When the H$_{2}$S/GaP(110) adsorption system with a bare substrate (molecular adsorption, coverage 0.80 nm⁻²) is calculated with ωB97M-V//r2SCAN+rVV10 (remark: the same calculation in r2SCAN+rVV10 missed its lab check), the adsorption energy, defined as E(adsorbate/surface) − E(surface) − E(free adsorbate) is -0.81 eV.

When iPrOH adsorbed on bare AlN(10-10) (molecular adsorption, coverage 1.08 nm⁻²) is calculated with RPBE-D3//r2SCAN+rVV10 (remark: not checked against measurements; at best metastable, as a reacted form is lower in r2SCAN+rVV10), the adsorption energy, defined as E(adsorbate/surface) − E(surface) − E(free adsorbate) is -1.56 eV.

We ran RPBE//rev-vdW-DF2 on CpH adsorbed on Mo/Si-terminated tetragonal MoSi2(110) (remark: the same calculation in rev-vdW-DF2 missed its lab check) and found that its energy of adsorption (negative = exothermic) is -0.44 eV and its reaction energy of formation from gaseous CH$_{4}$ and gaseous H$_{2}$ is 6.06 eV.

When Co(CO)$_{3}$(NO)(ads) on a-HfO$_{2}$, OH site density 6.7 /nm² (molecular adsorption, coverage 0.84 nm⁻²) is calculated with ωB97M-V//r2SCAN+rVV10 (remark: not checked against measurements; one small patch, and a learned potential made the glass), the adsorption energy, defined as E(adsorbate/surface) − E(surface) − E(free adsorbate) is -0.70 eV.

When SiI3N(C(CH3)(NCH(CH3)2))(CH(CH3)2) adsorbed on Ni-terminated δ-Ni2Si(100) (axes b < a < c) is calculated with RPBE//rev-vdW-DF2 (remark: the same calculation in rev-vdW-DF2 missed its lab check; a lower, chelated state may have been missed), the energy of adsorption (negative = exothermic) is 0.58 eV and the formation energy relative to CH$_{4}$(g), NH$_{3}$(g), SiH$_{4}$(g), HI(g) and H$_{2}$(g) is 7.09 eV.

We ran ωB97M-V//r2SCAN+rVV10 on atomic O adsorbed on α-cristobalite SiO2(101) with 2.4 OSiMe3 and 2.4 OH per nm² (coverage 0.61 per nm²) (remark: not checked against measurements; distant slab atoms move, so it may depend on the cell's size; one of several forms of this termination; at best metastable, as a reacted form is lower in r2SCAN+rVV10; a bond of the surface opens) and found that its adsorption energy, defined as E(adsorbate/surface) − E(surface) − E(free adsorbate) is -1.38 eV and its adsorption energy relative to ½ O$_{2}$ is 1.30 eV.

We ran RPBE//rev-vdW-DF2 on Al(N(CH3)2)2(EtCp) adsorbed on Al-terminated RuAl(100) (remark: the same calculation in rev-vdW-DF2 missed its lab check) and found that its energy of adsorption (negative = exothermic) is -0.96 eV and its formation energy ΔE$_{f}$ with respect to solid aluminum and gaseous CH$_{4}$, NH$_{3}$ and H$_{2}$ is 11.52 eV.

We ran optB88-vdW//rev-vdW-DF2 on surface-bound SiClF$_{3}$ on silicon-terminated Mo$_{5}$Si$_{3}$(110) (remark: the same calculation in rev-vdW-DF2 missed its lab check) and found that its energy of adsorption (negative = exothermic) is -0.36 eV and its formation energy relative to HF(g), SiH$_{4}$(g), HCl(g) and H$_{2}$(g) is -5.18 eV.

When MeOH adsorbed on bare TiN(100) (coverage 0.86 per nm², intact) is calculated with RPA@PBEsol//r2SCAN+rVV10 (remark: not checked against measurements), the adsorption energy, defined as E(adsorbate/surface) − E(surface) − E(free adsorbate) is -0.69 eV.

When adsorbed Mo(CO)6 on bare Rh(111) (coverage 1.01 per nm², intact) is calculated with r2SCAN+rVV10 (remark: this method missed its lab check; at best metastable, as a reacted form is lower in r2SCAN+rVV10), the adsorption energy, defined as E(adsorbate/surface) − E(surface) − E(free adsorbate) is -0.63 eV.

When Pt(MeCp)Me3 adsorbed on fluorinated α-Al2O3(0001), with 15.3 bridging F per nm² (molecular adsorption, coverage 0.73 nm⁻²) is calculated with ωB97M-V//r2SCAN+rVV10 (remark: not checked against measurements), the adsorption energy, defined as E(adsorbate/surface) − E(surface) − E(free adsorbate) is -0.53 eV.

When ZnCl$_{2}$(ads) on a-InGaZnO$_{4}$, OH site density 6.9 /nm² (molecular adsorption, coverage 0.86 nm⁻²) is calculated with r2SCAN+rVV10 (remark: not checked against measurements; one small patch, and a learned potential made the glass; the surface is metastable, as it has a lower form; a bond of the surface opens), the adsorption energy, defined as E(adsorbate/surface) − E(surface) − E(free adsorbate) is -2.22 eV.

We ran optB88-vdW//rev-vdW-DF2 on chlorine adatom on silicon-precovered molybdenum (321) (16.2 × 10¹⁴ Si atoms/cm²) (slab cell with a surface area of 1.11 nm²) (remark: the same calculation in rev-vdW-DF2 missed its lab check on clean surfaces; the surface itself rearranges) and found that its energy of adsorption (negative = exothermic) is -3.55 eV and its weakening of adsorption relative to the clean surface (positive if weaker) is 1.13 eV.

We ran rev-vdW-DF2//r2SCAN+rVV10 on SiHCl3 adsorbed on Ge(100)-(2×1), with one Cl on each dimer atom (coverage 0.78 per nm², intact) (remark: not checked against measurements) and found that its adsorption energy, defined as E(adsorbate/surface) − E(surface) − E(free adsorbate) is -0.24 eV.

We ran r2SCAN+rVV10 on Ga(iPr)3 adsorbed on bare Cu(111) (molecular adsorption, coverage 0.67 nm⁻²) (remark: this method missed its lab check; at best metastable, as a reacted form is lower in r2SCAN+rVV10) and found that its adsorption energy, defined as E(adsorbate/surface) − E(surface) − E(free adsorbate) is -1.35 eV.

We ran RPBE//rev-vdW-DF2 on CH$_{3}$OH* on Si-terminated IrSi(011) (setting with b < a < c) (remark: the same calculation in rev-vdW-DF2 missed its lab check) and found that its energy of adsorption (negative = exothermic) is -0.39 eV and its formation energy relative to CH$_{4}$(g), H$_{2}$O(g) and H$_{2}$(g) is 0.90 eV.